First-principles data

formula  functional  remark  result
symmetric Σ19 [-111] (532) tilt boundary of BCC niobium  r2SCAN meta-GGA  not checked against measurements  bulk W_sep on the GB planes 4.94 J/m²
gas-phase reaction [MgH2]2 → 2 MgH2  PBE0-D3(BJ)  not checked against measurements  Δ_dissH(298 K) 133.5 kJ mol⁻¹; reaction entropy at 298 K and 1 bar 117 J/(mol K)